At the HSEsol level, K6MnTe4 [P63mc, hexagonal] (spins alternating (0001) planes) shows a magnetic moment of 0.00 Bohr magnetons per atom.

According to r2SCAN, TiPtSiGe [Pmc21, orthorhombic] has a lattice constant a of 3.377 Å, a b of 6.476 Å, a unit-cell edge length c of 5.890 Å, a density of 8.860 g cm⁻³, a mean nearest-neighbour (NN) spacing of 2.501 Å and a minimum first-shell coordination distance d_min of Pt of 2.423 Å.

At the PBE level, K2AuInBr6 [Fm-3m, cubic] shows a volume per atom of 33.8 Å³ per atom.

At the HSE03 level, a two-dimensional (2D) nanosheet of In3GaS4 shows a calculated electronic band gap of 2.67 eV.

According to PET-OMat-S (machine-learned potential), PtNiGe2 [Pmc21, orthorhombic] has a ΔEf of -0.38 eV/atom.

According to PBEsol, YLaAl2O6 [P-3m1, trigonal] has a ΔEf of -3.25 eV/atom.

According to HSE06@PBE, PbSi5N8 [R-3m, rhombohedral] (+1.5% biaxial strain in the (0001) plane) has a calculated lowest direct bandgap of 2.240 eV.

At the PBEsol level, PtCu2 [P-3m1, trigonal] shows a density of states N(E) averaged over approximately EF ± 0.2 eV of 0.375 states/eV per atom and a mean Fermi velocity ⟨vF⟩ of 7.985 10⁵ m/s.